Computed values

Crystal	Space group	Method	DD-r2SCANH minimum direct gap minus fundamental gap [eV]
orthorhombic CsCuS<sub>4</sub>	P2<sub>1</sub>2<sub>1</sub>2<sub>1</sub>	DD-r2SCANH with spin-orbit coupling	0.03
monoclinic LaSnSe<sub>3</sub>	P2<sub>1</sub>/c	DD-r2SCANH with spin-orbit coupling	0.20
monoclinic AgAsO<sub>3</sub>	C2/c	DD-r2SCANH with spin-orbit coupling	0.22
TiO<sub>2</sub>-II	Pbcn	DD-r2SCANH	0.04